{"formula": "W3MoGe3Si5", "sg": "P4mm", "xc": "DFT-PBEsol", "E_form [eV atom⁻¹]": -0.32}
{"formula": "In2AlN2Sb", "sg": "P3m1, No. 156", "xc": "revPBE+D3(BJ)", "E_form [eV atom⁻¹]": -0.28}
{"formula": "In4Ga4P5As3", "sg": "Cm, No. 8", "case": "Cm order with 58% unlike pairs", "xc": "PET-MAD-S 1.6 (machine-learned potential)", "E_form [eV atom⁻¹]": -0.41}
{"formula": "SrMgF4", "sg": "Pmn21", "xc": "DFT (r2SCAN)", "remark": "doubtful: it includes the strain energy of another functional's geometry", "E_form [eV atom⁻¹]": -3.90}